DFT results

formula  case  method  remark  result
gas-phase reaction GeCl3(StBu) → GeCl3(SH) + Me2C=CH2  -  CCSD(T)//PBE0-D3(BJ)  not checked against measurements  reaction enthalpy at 298 K 83.6 kJ mol⁻¹
gas-phase reaction NH3 + cyclo[OSiH2OSiH2OSiH2OSiH2] → NH2SiH2OSiH2OSiH2OSiH2OH  second reactant: a molecular model of a siloxane ring of four Si; surface modeled: silica  PW6B95-D3(BJ)//ωB97X-D3(BJ)  not checked against measurements  enthalpy of reaction at 298 K 37.9 kJ mol⁻¹
gas-phase ligand exchange NiCp2 + AlH3 → NiHCp + AlH2Cp  -  PBE0-D3(BJ)//ωB97X-D3(BJ)  not checked against measurements  enthalpy of reaction at 298 K 77.7 kJ mol⁻¹
gas-phase reaction Si(CH3)3(N(CH3)2) + Si(O)(OSiH3)3 → Si(CH3)3(N(CH2)(CH3)) + Si(OH)(OSiH3)3  second reactant: a molecular model of a non-bridging oxygen, which is an Si-O radical; surface modeled: silica  CCSD(T)//ωB97X-D3(BJ)  not checked against measurements  enthalpy of reaction at 298 K -135.6 kJ mol⁻¹